## ZB indium phosphide, P–P defect pair (P_{In}–P_{In}), charge +1, spin 1/2, about C1 symmetry, nucleus: P with 3 P at 2.24 to 2.27 Å, part of the defect, 5.02 Å from the atom with the most spin
HSE06 results
remark: this charge is never the stable one; the isotropic part lacks core polarization
smallest-magnitude principal value of the ³¹P hyperfine tensor: -8.11 MHz
median-magnitude eigenvalue of A(³¹P): -11.4 MHz
largest-magnitude principal value of the ³¹P hyperfine tensor: -12.2 MHz

## hafnium silicate (space group #141), P–P defect pair (P_{Si}–P_{Si}), charge -1, spin 1/2, about C1 symmetry, nucleus: P with 3 O at 1.55 to 1.58 Å and 1 P at 2.23 Å, part of the defect, 2.23 Å from the atom with the most spin
HSE06 results
remark: this charge is never the stable one; the isotropic part lacks core polarization
smallest-magnitude principal value of the ³¹P hyperfine tensor: 560 MHz
median-magnitude eigenvalue of A(³¹P): 566 MHz
largest-magnitude principal value of the ³¹P hyperfine tensor: 645 MHz

## sinoite (disilicon dinitride oxide), P–P defect pair (P_{Si}–P_{Si}), charge +1, spin 1/2, about C1 symmetry, nucleus: P with 3 N at 1.66 to 1.67 Å, part of the defect and with the most spin
HSE06 results
remark: this charge is never the stable one; the isotropic part lacks core polarization
smallest-magnitude principal value of the ³¹P hyperfine tensor: 3313 MHz
median-magnitude eigenvalue of A(³¹P): 3317 MHz
largest-magnitude principal value of the ³¹P hyperfine tensor: 3849 MHz

## zincblende gallium phosphide (space group #216), Si–vacancy defect pair (Si_{Ga}–Vac_{Ga}), charge +1, spin 3/2, about Cs symmetry, nucleus: P with 3 Ga at 2.34 to 2.37 Å, 3.92 Å from the atom with the most spin, mean of 2 alike
HSE06 results
remark: the ground state is unsure; the isotropic part lacks core polarization
smallest-magnitude principal value of the ³¹P hyperfine tensor: 65.6 MHz
median-magnitude eigenvalue of A(³¹P): 65.9 MHz
largest-magnitude principal value of the ³¹P hyperfine tensor: 270 MHz